Computed values

Zn2ScAl3O8 (Cm) by MACE-MPA-0 (machine-learned potential) => lowest optical phonon at the zone centre (negative if imaginary) 101.6 cm⁻¹
AlCl3, freestanding sheet, +2% equibiaxial in-plane strain by DFT (LDA) => lowest optical phonon at the zone centre (negative if imaginary) 107.4 cm⁻¹
In2PSb (P-4m2, #115) by SevenNet-0 (machine-learned potential) => lowest optical phonon at the zone centre (negative if imaginary) 53.55 cm⁻¹
CdZn9 (Amm2, #38) by SevenNet-0 (machine-learned potential) (remark: doubtful: it relaxed to a cell whose proportions differ from the given one's by over 8%) => lowest optical phonon at the zone centre (negative if imaginary) 16.53 cm⁻¹
MgCdNF (P3m1, #156), under 3 GPa pressure by MACE-MPA-0 (machine-learned potential) => lowest optical phonon at the zone centre (negative if imaginary) 67.40 cm⁻¹
As3InS3Se3 (R3m, #160) by PET-OMAD-S+D3(BJ) (machine-learned potential) => lowest optical phonon at the zone centre (negative if imaginary) 24.48 cm⁻¹
WMoSe4, sheet, +2% biaxial strain in its plane by GFN1-xTB (tight binding) => lowest optical phonon at the zone centre (negative if imaginary) 85.04 cm⁻¹
wurtzite MgTe by DFT-PBE => lowest optical phonon at the zone centre (negative if imaginary) 39.44 cm⁻¹, mean electronic relative permittivity 5.540, long-wavelength refractive index (mean over directions) 2.354, birefringence (extraordinary less ordinary index) 0.025
LuInGa2O6 (Cm, #8) by SevenNet-l3i5 (machine-learned potential) => lowest optical phonon at the zone centre (negative if imaginary) 81.71 cm⁻¹
SnO, freestanding sheet by DFT-PBEsol => lowest optical phonon at the zone centre (negative if imaginary) 96.09 cm⁻¹
wurtzite AlN (P6_3mc, #186), (0001)-plane biaxial strain: -0.8% by AM05 => lowest optical phonon at the zone centre (negative if imaginary) 231.5 cm⁻¹
NaAlSi (P4/nmm, #129), +0.75% [001] uniaxial strain by DFT-PBEsol => lowest optical phonon at the zone centre (negative if imaginary) 107.1 cm⁻¹
HfO2, freestanding sheet by PET-MAD-S 1.6 (machine-learned potential) => lowest optical phonon at the zone centre (negative if imaginary) 272.0 cm⁻¹
hcp Al (P63/mmc) by DFT-PBE => lowest optical phonon at the zone centre (negative if imaginary) 139.2 cm⁻¹
YNbN2S (P-6m2, #187), +1% [0001] uniaxial strain by DFT-PBEsol => lowest optical phonon at the zone centre (negative if imaginary) 71.06 cm⁻¹
Mg6CdSn (P4/mmm) by SevenNet-0 (machine-learned potential) => lowest optical phonon at the zone centre (negative if imaginary) 50.52 cm⁻¹
Pb4AlRuTa2O12 (I4/mmm, #139) by MACE-MPA-0 (machine-learned potential) => lowest optical phonon at the zone centre (negative if imaginary) -91.48 cm⁻¹
Pb2SeTe (R-3m, #166) by PET-MAD-S 1.6 (machine-learned potential) => lowest optical phonon at the zone centre (negative if imaginary) 34.83 cm⁻¹
HfZrNb2O8 (Pm) by MACE-MPA-0 (machine-learned potential) => lowest optical phonon at the zone centre (negative if imaginary) 79.38 cm⁻¹
K2Zn3P2Br2 (Ima2, #46) by PET-MAD-S 1.6 (machine-learned potential) => lowest optical phonon at the zone centre (negative if imaginary) 10.34 cm⁻¹
AgCu3Al (R3m, #160) by EAM (force field) => lowest optical phonon at the zone centre (negative if imaginary) 49.93 cm⁻¹
PbSi7 (Amm2) by DFT (LDA) => lowest optical phonon at the zone centre (negative if imaginary) 48.59 cm⁻¹
WC-type ZrTe, (0001)-plane biaxial strain: +0.75% by DFT-PBE => lowest optical phonon at the zone centre (negative if imaginary) 197.6 cm⁻¹
InAlN2 (Cm, #8), (001)-plane biaxial strain: +1.6% by DFT-PBEsol => lowest optical phonon at the zone centre (negative if imaginary) 93.27 cm⁻¹